Calculations on trigonal Sr2TeI2 (P-3m1) with MS1 yield a direction-averaged hole mass mh (harmonic mean) of 0.777 m₀.
With GGA-PBEsol, we obtain for cubic Ba2FeSbO6 (Fm-3m) (remark: not the ground state; doubtful) a direction-averaged hole mass mh (harmonic mean) of 0.669 m₀.
With LAK, we obtain for triclinic SnPbGe2Si8 (P1) a direction-averaged hole mass mh (harmonic mean) of 0.175 m₀.
Calculations on monoclinic Tl2PdHgCl6 (C2/m) with DFT-LDA yield a direction-averaged hole mass mh (harmonic mean) of 1.187 m₀, a Voigt–Reuss–Hill shear modulus of 9.41 GPa, a Hill-averaged Young's modulus of 26.13 GPa, a ν_VRH of 0.388 and a vL (polycrystal) of 2.854 km s⁻¹.
Calculations on orthorhombic Rb3K3OS2 (Fmm2) with r²SCAN yield a direction-averaged hole mass mh (harmonic mean) of 0.964 m₀.
With GGA-PBEsol, we obtain for trigonal Cs2LiAlCl6 (P-3m1) a direction-averaged hole mass mh (harmonic mean) of 2.017 m₀, a Voigt–Reuss–Hill shear modulus of 7.42 GPa, a Hill-averaged Young's modulus of 18.94 GPa, an elastic stiffness constant C11 of 28.96 GPa and an elastic stiffness constant C12 of 9.55 GPa.
Calculations on monoclinic AsSeF (P21/m) with rev-vdW-DF2 yield a direction-averaged hole mass mh (harmonic mean) of 0.422 m₀.
With r²SCAN+rVV10, we obtain for BaCa3Se4 (Cmmm) a direction-averaged hole mass mh (harmonic mean) of 0.477 m₀.
Calculations on cubic Fr2KYBr6 (Fm-3m) with HSE (remark: doubtful) yield a direction-averaged hole mass mh (harmonic mean) of 1.837 m₀.
With optB88-vdW, we obtain for triclinic ordered AuSI0.25Br0.75 (P1) (remark: doubtful) a direction-averaged hole mass mh (harmonic mean) of 1.804 m₀.
With DFT-LDA, we obtain for Na2HgBrCl3 (Amm2) (remark: doubtful) a direction-averaged hole mass mh (harmonic mean) of 1.328 m₀.
With r²SCAN+D3(BJ), we obtain for rhombohedral RbBaSrO6Br (R3m) (remark: doubtful) a direction-averaged hole mass mh (harmonic mean) of 2.699 m₀.
Calculations on orthorhombic KZnAuSe2 (Cmme) with MS1 yield a direction-averaged hole mass mh (harmonic mean) of 0.325 m₀.
With r²SCAN, we obtain for orthorhombic Ga6PSb5 (Pmm2) a direction-averaged hole mass mh (harmonic mean) of 0.068 m₀.
With r²SCAN, we obtain for tetragonal YLuO2H2 (P-4m2) a direction-averaged hole mass mh (harmonic mean) of 1.596 m₀.
With GGA-PBEsol, we obtain for tetragonal BaYO2Cl (P4mm) (remark: doubtful: two programs disagree under PBEsol) a direction-averaged hole mass mh (harmonic mean) of 5.680 m₀.